Simulation summary

Compound; Space group; System; Method; Result
GaAuZr2; #123; 197Au nuclear gamma resonance (NGR) spectrum; r²SCAN; "Au quadrupole splitting -1.45 mm/s; EFG tensor eigenvalue V_zz for Au -13.7 ×10²¹ V/m²; electric field gradient asymmetry η at the gold nucleus 0.00"
Y2IrPd; P4/mmm; 193Ir Mössbauer spectrum; r²SCAN; "Ir quadrupole splitting 0.74 mm/s; EFG tensor eigenvalue V_zz for Ir 4.79 ×10²¹ V/m²; electric field gradient asymmetry η at the iridium nucleus 0.00"
AuCu3Ba2; #69; 197Au nuclear gamma resonance (NGR) spectrum; r²SCAN; "Au quadrupole splitting 2.61 mm/s; EFG tensor eigenvalue V_zz for Au 24.6 ×10²¹ V/m²; electric field gradient asymmetry η at the gold nucleus 0.05"
AuRh4La2As3; #115; 197Au nuclear gamma resonance (NGR) spectrum; r²SCAN; "Au quadrupole splitting 0.36 mm/s; EFG tensor eigenvalue V_zz for Au 3.40 ×10²¹ V/m²; electric field gradient asymmetry η at the gold nucleus 0.00"
AuPt2La4; #141; 197Au nuclear gamma resonance (NGR) spectrum; r²SCAN; "Au quadrupole splitting -1.73 mm/s; EFG tensor eigenvalue V_zz for Au -16.3 ×10²¹ V/m²; electric field gradient asymmetry η at the gold nucleus 0.00"
AuSbO3; #12; 197Au nuclear gamma resonance (NGR) spectrum; r²SCAN; "Au quadrupole splitting -2.43 mm/s; EFG tensor eigenvalue V_zz for Au -22.8 ×10²¹ V/m²; electric field gradient asymmetry η at the gold nucleus 0.14"
AuNaO2; #63; 197Au nuclear gamma resonance (NGR) spectrum; r²SCAN; "Au quadrupole splitting -0.90 mm/s; EFG tensor eigenvalue V_zz for Au -7.86 ×10²¹ V/m²; electric field gradient asymmetry η at the gold nucleus 0.69"
Zn3Au2Rh2; #166; 197Au nuclear gamma resonance (NGR) spectrum; r²SCAN; "Au quadrupole splitting 0.09 mm/s; EFG tensor eigenvalue V_zz for Au 0.84 ×10²¹ V/m²; electric field gradient asymmetry η at the gold nucleus 0.00"
IrFe2W; #123; 193Ir nuclear gamma resonance (NGR) spectrum; r²SCAN; "Ir quadrupole splitting 1.70 mm/s; EFG tensor eigenvalue V_zz for Ir 11.0 ×10²¹ V/m²; electric field gradient asymmetry η at the iridium nucleus 0.00"
AuLa2Si; #11; 197Au nuclear gamma resonance (NGR) spectrum; r²SCAN; "Au quadrupole splitting 2.47 mm/s; EFG tensor eigenvalue V_zz for Au 23.0 ×10²¹ V/m²; electric field gradient asymmetry η at the gold nucleus 0.24"
BaAuP; Cmcm; 197Au Mössbauer spectrum; r²SCAN+rVV10; "Au quadrupole splitting -6.17 mm/s; EFG tensor eigenvalue V_zz for Au -57.9 ×10²¹ V/m²; electric field gradient asymmetry η at the gold nucleus 0.18"
BiSn2Au; #160; 197Au nuclear gamma resonance (NGR) spectrum; r²SCAN+rVV10; "Au quadrupole splitting 0.75 mm/s; EFG tensor eigenvalue V_zz for Au 7.09 ×10²¹ V/m²; electric field gradient asymmetry η at the gold nucleus 0.00"
CuIrMg2; #123; 193Ir nuclear gamma resonance (NGR) spectrum; r²SCAN; "Ir quadrupole splitting 1.08 mm/s; EFG tensor eigenvalue V_zz for Ir 6.99 ×10²¹ V/m²; electric field gradient asymmetry η at the iridium nucleus 0.00"
AuRb5F8; #82; 197Au nuclear gamma resonance (NGR) spectrum; r²SCAN; "Au quadrupole splitting -1.79 mm/s; EFG tensor eigenvalue V_zz for Au -16.9 ×10²¹ V/m²; electric field gradient asymmetry η at the gold nucleus 0.00"
YRu2IrC; P4/mmm; 193Ir Mössbauer spectrum; r²SCAN; "Ir quadrupole splitting -1.36 mm/s; EFG tensor eigenvalue V_zz for Ir -8.83 ×10²¹ V/m²; electric field gradient asymmetry η at the iridium nucleus 0.00"
Ga3Ir4Co; #139; 193Ir nuclear gamma resonance (NGR) spectrum; r²SCAN; "Ir quadrupole splitting 0.60 mm/s; EFG tensor eigenvalue V_zz for Ir 3.72 ×10²¹ V/m²; electric field gradient asymmetry η at the iridium nucleus 0.53"